DFT-r2SCAN run on AuSnSb₂ (Cmmm, #65), at 0.5 GPa finished: average Fermi velocity = 9.715 10⁵ m/s
DFT-HSE06 run on PdAuSn (I4mm, #107) (remark: doubtful) finished: average Fermi velocity = 10.40 10⁵ m/s
DFT-HSE06 run on ZrGa₂ (P6/mmm, #191) (remark: doubtful) finished: average Fermi velocity = 5.600 10⁵ m/s
OFR2 run on HfAs (R3m, #160) (remark: doubtful) finished: average Fermi velocity = 3.464 10⁵ m/s